CaPtAuAl2 in P4/nmm, neutral N interstitial, 30-atom cell | r2SCAN+SOC | density of states within about 0.4 eV of the Fermi level: 0.415 states/eV per atom
Ag₅Cu₄ in No. 12, platinum-on-silver substitution (Pt_Ag) (site 2 of 3), 1 out of 20 | r2SCAN+rVV10 | density of states within about 0.4 eV of the Fermi level: 0.293 states/eV per atom
Zr₂PtNi in No. 31 | LAK | density of states within about 0.4 eV of the Fermi level: 0.741 states/eV per atom
Chevrel phase CaMo₆S₈, iodine-on-sulfur substitution (I_S) (next to 1 Ca and 3 Mo), doped with 12.5% iodine | vdW-DF3-opt2 | density of states within about 0.4 eV of the Fermi level: 0.427 states/eV per atom
Rh₅Si₂Ge in No. 55 | r²SCAN | density of states within about 0.4 eV of the Fermi level: 0.463 states/eV per atom | energy of mixing from Rh5Si3 and Rh5Ge3 in the Pbam structure: 21.73 meV/atom
nickel digermanide (NiGe₂) in No. 225 | LAK | density of states within about 0.4 eV of the Fermi level: 0.340 states/eV per atom
WPd₉Zn₂ in No. 123, gold-on-palladium substitution (Au_Pd) (site 3 of 4), doped with 2.78% gold | HSE | density of states within about 0.4 eV of the Fermi level: 0.358 states/eV per atom
Ti₅V₃C₂N₂ in No. 8 | r2SCAN+rVV10 | density of states within about 0.4 eV of the Fermi level: 0.540 states/eV per atom
Ta2AlC MAX phase in P63/mmc, neutral Al vacancy, 32-atom cell | LDA | density of states within about 0.4 eV of the Fermi level: 0.399 states/eV per atom
Y₂PtNi₃Si₄ in No. 115 | HSE03 | density of states within about 0.4 eV of the Fermi level: 0.376 states/eV per atom
Mn₃FeNi₁₂ in No. 65 | r2SCAN+rVV10 | density of states within about 0.4 eV of the Fermi level: 0.533 states/eV per atom | spin polarisation near the Fermi level: -32.95 % | largest spin moment on one atom: 3.634 μB
double perovskite MgLa₂RhO₆ | GGA-PBEsol | density of states within about 0.4 eV of the Fermi level: 0.507 states/eV per atom | spin polarisation near the Fermi level: -34.69 % | largest spin moment on one atom: 0.497 μB
face-centered cubic iridium | BLYP | density of states within about 0.4 eV of the Fermi level: 0.947 states/eV per atom
1T'-tantalum(IV) telluride in No. 12, lanthanum-on-tantalum substitution (La_Ta) (site 2 of 2), doped with 11.1% lanthanum | rVV10 (remark: doubtful: the cells may differ in a second way, such as a distortion that only some of them made, so their differences needn't come from the stated change) | density of states within about 0.4 eV of the Fermi level: 0.501 states/eV per atom
HfPdZn₄ in No. 123, neutral missing zinc atom (v_Zn) (13-fold site), 24 atoms per supercell | BEEF-vdW | density of states within about 0.4 eV of the Fermi level: 0.510 states/eV per atom
Mg₃Ag₄Al in No. 139 | LDA | density of states within about 0.4 eV of the Fermi level: 0.245 states/eV per atom
Cr3Si-type Mo₃Sn, lutetium-on-molybdenum substitution (Lu_Mo), 1 out of 24 | HSE | density of states within about 0.4 eV of the Fermi level: 0.441 states/eV per atom
NiAs-type scandium monotelluride, tungsten-on-scandium substitution (W_Sc), doped with 25% tungsten | r²SCAN | density of states within about 0.4 eV of the Fermi level: 0.732 states/eV per atom
Pt₂Te₃ in No. 167, gold-on-platinum substitution (Au_Pt), 1 out of 12 | SOGGA11 | density of states within about 0.4 eV of the Fermi level: 0.458 states/eV per atom
Ti₃VSi₈ in No. 5, bismuth-on-silicon substitution (Bi_Si) (site 5 of 6), 1 out of 24 | r²SCAN | density of states within about 0.4 eV of the Fermi level: 0.415 states/eV per atom
TcBr3 in Pmmn | MGGAC | density of states within about 0.4 eV of the Fermi level: 0.847 states/eV per atom
Au₇CuIn₂Sb₂ in No. 69 | LDA | density of states within about 0.4 eV of the Fermi level: 0.380 states/eV per atom
Mg₁₅Bi in No. 187, manganese-on-magnesium substitution (Mn_Mg) (site 2 of 5), 1 out of 30 | GGA-PBEsol | density of states within about 0.4 eV of the Fermi level: 0.467 states/eV per atom | spin polarisation near the Fermi level: -8.26 % | net spin moment of the cell: 3.338 μB | largest spin moment on one atom: 3.627 μB
Zr4AlC2Sb in P-6m2, neutral C vacancy, 32-atom cell | GGA-PBEsol | density of states within about 0.4 eV of the Fermi level: 0.486 states/eV per atom